Simulation summary

Q: What does r2SCAN+rVV10 give for a free-standing cubic (P4̄3m) ZrO₂(111) slab with 5 cation layers (at -6% biaxial strain, bare, held to its symmetry) (remark: not checked against measurements; keeps its phase only while its symmetry is held)?
A: The mean bond length of O bound to 3 cations (at the polarization's negative face) is 2.16 Å, the mean Bader charge of O bound to 3 cations (at the polarization's negative face) is -1.33 e, the mean bond length of O bound to 4 cations (at the polarization's negative face) is 2.22 Å and the mean Bader charge of O bound to 4 cations (at the polarization's negative face) is -1.34 e.

Q: What does r2SCAN+rVV10 give for a free-standing (011) film of 8 cation layers cut from polar orthorhombic (Pca21) Hf0.5Zr0.5O2 (polar axis c, Hf and Zr in alternate planes, at -3% biaxial strain, with 1 × (OH⁻ added on the positive face and H⁺ added on the negative face) per 35 Å² cell) (remark: not checked against measurements)?
A: The mean bond length of O bound to 3 cations (at the polarization's negative face) is 2.13 Å, the mean Bader charge of O bound to 3 cations (at the polarization's negative face) is -1.32 e, the mean bond length of OH bound to 2 cations (at the polarization's negative face) is 2.24 Å and the mean Bader charge of OH bound to 2 cations (at the polarization's negative face) is -0.72 e.

Q: What does r2SCAN+rVV10 give for a free-standing (100) film of 4 cation layers cut from polar orthorhombic (Pca21) HfO2 (polar axis c, with 2 H2O taken up on each face per 25 Å² cell) (remark: not checked against measurements)?
A: The mean bond length of O bound to 3 cations (at the surface) is 2.12 Å, the mean Bader charge of O bound to 3 cations (at the surface) is -1.32 e, the mean bond length of OH bound to 1 cation (at the surface) is 2.13 Å, the mean Bader charge of OH bound to 1 cation (at the surface) is -0.71 e, the mean bond length of OH bound to 2 cations (at the surface) is 2.14 Å and the mean Bader charge of OH bound to 2 cations (at the surface) is -0.67 e.